We ran LAK ΔSCF on r2SCAN geometries on an O atom (neighbours Ga at 1.88 Å (which has 4 O), Ga at 1.90 Å (4 O), In at 2.12 Å (6 O)) in amorphous In-Ga-Zn oxide (In:Ga:Zn = 2:2:1) (defect-free, quenched sample 7) (remark: not checked against measurements; a learned potential made the glass) and found that its O 1s binding energy relative to the average for oxygen in the defect-free film is 0.62 eV.
We ran HSE06 on a gold atom occupying a hafnium lattice site in monoclinic HfO₂ (charge +2, spin 1/2, about C1 symmetry, nucleus: Hf with 7 O at 2.02 to 2.24 Å, 2.15 Å from the atom with the most spin) (remark: the isotropic part lacks core polarization) and found that its smallest-magnitude principal value of the ¹⁷⁷Hf hyperfine tensor is -16.9 MHz, its ¹⁷⁷Hf A-tensor eigenvalue of intermediate magnitude is -18.1 MHz and its principal component of A(¹⁷⁷Hf) with the largest absolute value is -19.4 MHz.
When RuO2 adsorbed on Ru(0001) precovered with 3.9 CO per nm² (1.02 nm² cell) is calculated with rev-vdW-DF2, the net atoms-in-molecules (AIM) charge of the adsorbate is -0.83 e, the change in surface work function after adsorption is 0.03 eV and the harmonic ν_max of the adsorbate is 623 1/cm.
When [Cu(NH₂OH)(H₂O)₃]⁺ in aqueous solution (roughly seesaw, singlet, ligand bound by 1 amine N, protonated at O on N; ligand, in any protonation state: hydroxylamine) is calculated with B3LYP-D4/C-PCM with no outer waters, the O–H bond length for the most positively charged H is 0.971 Å, the zero-point energy is 300.0 kJ/mol and the coordination number of copper is 4.
We ran ωB97M-V/SMD//B3LYP-D4 with no outer waters on the aqueous conversion of [Fe(NH3)3(H2O)3]²⁺ (octahedral, quintet) to [Fe(NH3)3(H2O)2]²⁺ (trigonal bipyramidal, quintet) (balanced by liquid water) (remark: not checked against measurements) and found that its standard Gibbs free energy change at 25 °C is 10.1 kJ/mol.
When an O atom (neighbours Ga at 1.84 Å (which has 3 O), Zn at 1.99 Å (4 O), In at 2.06 Å (6 O); 3.07 Å from the defect) at an O vacancy holding one H (charge 0; as H on metal; the missing O was bonded to 1 Ga and 2 Zn; nearest metals Ga at 1.8 Å, Zn at 1.9 Å, Zn at 2.1 Å, Zn at 2.8 Å and Zn at 3.8 Å) in low-density a-InGaZnO₄ (ρ = 5.24 g/cm³) is calculated with LAK on r2SCAN geometries (remark: not checked against measurements; a learned potential made the glass; it may ionize in a larger cell; this form is never the stable one in HSE06), the Fermi contact coupling A_iso of ¹⁷O is -68.0 MHz, the smallest-magnitude principal component of the oxygen-17 hyperfine interaction is -50.0 MHz, the ¹⁷O hyperfine coupling A_yy (intermediate-magnitude principal value) is -50.0 MHz and the largest-magnitude ¹⁷O A-tensor principal component is -104 MHz.
When the reaction HfCl4 → HfCl3* + Cl* at a full inhibitor layer of aniline (bound by aniline → C6H6N* + ½ H2; 2.6 per nm²) on clean molybdenum (110) surface (1.54 nm² cell, gas at 10 Pa) is calculated with transition-state theory on rev-vdW-DF2//r2SCAN+rVV10 (remark: not checked against measurements; an unconfirmed saddle; the inhibitors move aside, over an unknown barrier; the product can fall back, so it assumes a further step that takes 1 s; with estimated vibrations), the log10(r_net / s⁻¹) per site at 150 °C, competing reactions neglected is -10.4, the log10(r_net / s⁻¹) per site at 250 °C, competing reactions neglected is -11.0 and the log10(r_net / s⁻¹) per site at 350 °C, competing reactions neglected is -11.3.
We ran r2SCAN+rVV10 on aniline adsorbed on Cu₂O(100) with 5.6 bridging OH/nm² (model of native copper oxide) (1.43 nm² cell) and found that its closest N···H contact, N of the molecule to H of the surface is 1.93 Å, its closest H···O contact, H of the molecule to O of the surface is 2.15 Å and its total Bader charge of the adsorbed molecule is 0.03 e.
When the boron-magnesium pair (B(Si)–Mg(Si)) in low quartz (O₂Si) (charge -1, C1 symmetry, local vibrational mode: the highest of 4) is calculated with RPBE at r2SCAN's lattice (remark: its lab check passed, but had no case like this), the harmonic frequency ω is 1343 1/cm.
We ran HSE06 on r2SCAN geometries on an O atom (bonded to 3 In; 2.84 Å from the defect) at an O vacancy holding one H (charge +1; as H on metal; the missing O was bonded to 3 In and 1 Zn; nearest metals Zn at 1.9 Å, In at 2.2 Å, In at 2.4 Å, In at 2.6 Å and In at 3.5 Å) in amorphous In-Ga-Zn-O (In:Ga:Zn = 2:1:1) (remark: such values missed their lab check; a learned potential made the glass) and found that its electric quadrupole coupling constant C_Q of the O-17 nucleus is 6.60 MHz.
When the reaction HN(CH3)2* → CH3NHCH2* + H* on Rh(111) is calculated with r2SCAN+rVV10//rev-vdW-DF2 (remark: not checked against measurements; the slab's lower magnetic state isn't used), the ΔE_rxn (species adsorbed separately) is -0.22 eV.
We ran HSE06-D3(BJ)//r2SCAN+rVV10 on the etch step (*Si)2(*SiCl)SiCl → (*Si)2SiCl2 + *Si (Cl moving from its neighbour; once the site has reacted with 1 Cl2) on clean Si(100) p(2×2) with asymmetric dimers (1.18 nm² cell) (remark: r2SCAN+rVV10 missed its lab check on barriers) and found that its activation energy barrier is 1.83 eV.